DFT results

Task: estimate the B2GP-PLYP-D3(BJ)//ωB97X-D3(BJ) result for the gas-phase dissociative ionization e⁻ + ZnMe(SiH3) → ZnMe⁺ + SiH3 + 2 e⁻ (remark: not checked against measurements).
Answer: 0 K thermochemical limit for the reaction 10.16 eV

Q: What does LDA give for P21/c ZrO2 with 6.25% of the cations replaced by Si and 6.25% by Sn (zero pressure, one Zr28Si2Sn2O64 SQS) (remark: a more distorted form of the stress-free monoclinic phase is lower)?
A: The average clamped static dielectric constant is 19.5, the ε_min^S (static, smallest principal value) is 16.6, the median principal value of the static relative permittivity tensor, constant strain is 19.3 and the largest principal static dielectric constant at fixed strain is 22.8.